non-crystalline SiO2 with 4.1 surface OH groups per square nanometer, reaction O-[C4H12NSi]* + MoCp2H2 → O-MoH(C5H5)2* + [C4H12NSi]H (MoCp2H2 = bis(cyclopentadienyl)dihydridomolybdenum) at a full inhibitor layer of bis(dimethylamino)dimethylsilane (bound by SiMe2(NMe2)2 + H* → SiC4H12N* + C2H7N; 2.1 per nm²), 1.45 nm² cell, gas at 10 Pa / transition-state theory on HSE06-D3(BJ)//r2SCAN+rVV10 (remark: not checked against measurements; from a constrained structure, not a true saddle; one patch of a glass that a learned potential made; the slab has a lower form; with estimated vibrations) / log10 of the rate constant of the reaction from the adsorbed state in s⁻¹ (250 °C): -27.0
non-crystalline HfO2 with 6.7 surface OH groups per square nanometer, reaction [C4H9S]* + Hf(NEtMe)4 → NEtMe* + [C4H9S]Hf(NEtMe)3 (Hf(NEtMe)4 = tetrakis(ethylmethylamido)hafnium) at a full inhibitor layer of butanethiol (bound by BuSH + OH* → C4H9S* + H2O; 3.3 per nm²), 1.19 nm² cell, gas at 10 Pa / transition-state theory on HSE06-D3(BJ)//r2SCAN+rVV10 (remark: not checked against measurements; from a constrained structure, not a true saddle; one patch of a glass that a learned potential made; with estimated vibrations) / log10 of the rate constant of the reaction from the adsorbed state in s⁻¹ (250 °C): -1.6